According to DFT (r2SCAN), La3Pd6Ag2 [Im-3m] has a permittivity at 633 nm (ε1) of -0.83 and a permittivity at 633 nm (ε2) of 23.